DFT results

cubic NbWCr₂ (Fm3̄m)
functional: RPA@r2SCAN
formation energy: 0.01 eV/atom

ZrW2 (Fd-3m)
functional: r2SCAN
bulk modulus: 224 GPa

Sr2AuSbO6 (C2/m)
functional: PBEsol+D3(BJ)
hole mass (harmonic mean over directions): 3.298 m_e

orthorhombic ZrZnPbAl (Pmmm)
functional: PBEsol
remark: doubtful
mean Fermi velocity: 5.866 10⁵ m/s